Relaxed structures from a DFT study of the reaction C2H5S2* → C2H4 + HS* + S* at a full inhibitor layer of 1,2-ethanedithiol (bound by ethanedithiol → C2H5S2* + ½ H2; 3.2 per nm²) on bare Ru(0001)

They can include metastable forms and reference structures, such as a clean host or a free molecule. Learned potentials proposed many of the starting structures, and made any amorphous part.

A slab (C10H25Ru100S10), relaxed in r2SCAN+rVV10 with the first 50 atoms held:
145
Lattice="13.485 0 0 -6.7425 11.6784 0 0 0 27.5" pbc="T T F"
Ru 0 1.557 6
Ru 2.697 1.557 6
Ru 5.394 1.557 6
Ru 8.091 1.557 6
Ru 10.788 1.557 6
Ru -1.349 3.893 6
Ru 1.348 3.893 6
Ru 4.045 3.893 6
Ru 6.742 3.893 6
Ru 9.439 3.893 6
Ru -2.697 6.229 6
Ru 0 6.229 6
Ru 2.697 6.229 6
Ru 5.394 6.229 6
Ru 8.091 6.229 6
Ru -4.046 8.564 6
Ru -1.349 8.564 6
Ru 1.348 8.564 6
Ru 4.045 8.564 6
Ru 6.742 8.564 6
Ru -5.394 10.9 6
Ru -2.697 10.9 6
Ru 0 10.9 6
Ru 2.697 10.9 6
Ru 5.394 10.9 6
Ru 1.348 0.779 8.126
Ru 4.045 0.779 8.126
Ru 6.742 0.779 8.126
Ru 9.439 0.779 8.126
Ru 12.136 0.779 8.126
Ru 0 3.114 8.126
Ru 2.697 3.114 8.126
Ru 5.394 3.114 8.126
Ru 8.091 3.114 8.126
Ru 10.788 3.114 8.126
Ru -1.349 5.45 8.126
Ru 1.348 5.45 8.126
Ru 4.045 5.45 8.126
Ru 6.742 5.45 8.126
Ru 9.439 5.45 8.126
Ru -2.697 7.786 8.126
Ru 0 7.786 8.126
Ru 2.697 7.786 8.126
Ru 5.394 7.786 8.126
Ru 8.091 7.786 8.126
Ru -4.046 10.121 8.126
Ru -1.349 10.121 8.126
Ru 1.348 10.121 8.126
Ru 4.045 10.121 8.126
Ru 6.742 10.121 8.126
Ru 10.786 1.546 10.233
Ru 0 1.555 10.247
Ru 2.688 1.558 10.236
Ru 5.393 1.556 10.235
Ru 8.097 1.559 10.246
Ru -1.357 3.891 10.239
Ru 1.342 3.902 10.241
Ru 0.009 6.219 10.235
Ru 2.7 6.218 10.229
Ru -4.043 8.559 10.248
Ru -1.343 8.564 10.238
Ru 1.342 8.557 10.246
Ru 4.043 8.561 10.247
Ru 6.748 8.562 10.232
Ru -2.69 10.907 10.236
Ru -0.005 10.906 10.244
Ru 2.691 10.907 10.248
Ru 4.058 3.888 10.257
Ru 6.743 3.886 10.259
Ru 9.426 3.896 10.251
Ru -2.697 6.235 10.253
Ru 5.398 6.223 10.254
Ru 8.088 6.225 10.26
Ru -5.397 10.897 10.255
Ru 5.403 10.901 10.261
Ru 1.356 0.75 12.333
Ru 4.077 0.791 12.307
Ru 6.752 0.78 12.323
Ru 9.441 0.808 12.334
Ru 12.148 0.773 12.323
Ru 0.01 3.136 12.311
Ru 2.675 3.121 12.325
Ru 5.405 3.121 12.312
Ru 8.089 3.121 12.281
Ru 10.779 3.118 12.292
Ru -1.343 5.45 12.319
Ru 4.055 5.437 12.319
Ru 1.355 5.475 12.315
Ru -2.7 7.814 12.278
Ru -0.047 7.793 12.322
Ru 2.698 7.788 12.292
Ru 5.407 7.787 12.297
Ru 8.096 7.782 12.315
Ru -4.016 10.134 12.313
Ru -1.341 10.065 12.324
Ru 1.355 10.133 12.324
Ru 4.029 10.125 12.325
Ru 6.726 10.136 12.321
Ru 6.748 5.416 12.372
Ru 9.461 5.462 12.361
S 6.748 8.483 14.043
S 5.39 1.398 14.118
S 10.826 1.472 14.085
S 2.717 6.159 14.057
S 1.24 3.173 14.229
S -2.608 5.444 14.222
S 2.653 10.105 14.224
S -4.464 11.386 14.22
S -0.859 8.797 14.306
H -3.309 8.239 14.412
S 6.955 5.15 14.711
H 6.097 4.146 15.018
H 1.058 2.137 15.108
H 10.926 4.386 15.089
C -2.43 8.111 15.076
H 2.584 9.033 15.072
H -5.41 10.842 15.056
H 0.241 5.104 15.241
H 8.385 0.312 15.304
H 5.02 6.47 15.302
H -1.595 11.028 15.342
C 4.765 0.354 15.534
C 1.084 4.484 15.55
C -2.363 6.695 15.582
C 2.513 11.387 15.57
C 3.268 0.389 15.676
C 10.495 0.553 15.686
C 2.334 5.309 15.685
C 6.022 6.386 15.729
C 6.693 7.736 15.748
H 2.915 1.414 15.821
H 3.21 4.704 15.935
H -2.611 8.792 15.915
H 4.647 11.639 15.886
H -1.402 6.464 16.048
H 7.724 7.692 16.109
H -3.169 6.504 16.298
H 5.223 0.755 16.444
H 2.205 6.098 16.43
H 6.119 8.43 16.368
H 10.374 1.314 16.461
H 0.846 3.945 16.473
H 2.315 10.823 16.486
H -3.797 11.455 16.524
H 5.975 5.969 16.74
